At the GGA-PBE level, LiC (Immm, #71) shows a calculated smallest direct gap of 3.558 eV.
At the GGA-PBE level, dhcp Co(0001) (13.9 Å thick) shows a net magnetic moment of 1.67 μB per atom.
At the MACE-MPA-0 (machine-learned potential) level, L10 AuAg(101) (P4/mmm, #123) (12.0 Å thick) shows a surface energy of 0.67 J/m².
At the GGA-PBEsol level, ordered Ga0.5Al0.5N(11-20) (P3m1, #156) (6.3 Å thick) shows a surface energy of 2.10 J/m².
According to r²SCAN, a slab cut parallel to the (110) plane of NaLaO2 (ca. 8 Å thick, outermost lanthanum exchanged for lutetium) has an electron affinity of 1.94 eV.
At the GGA-PBEsol level, InGaAlAs3(11-20) (P3m1, #156) (6.2 Å thick) shows an ionization potential of 5.14 eV.
At the GGA-PBE level, vacancy-ordered double perovskite Rb2WCl6(111) (17.0 Å thick) shows a density of states within about 0.2 eV of the Fermi level of 1.216 states/eV per atom.
At the GGA-PBE level, Ti3Cr2N5 (R-3m) (remark: not the ground state) shows a formation energy of -1.18 eV per atom.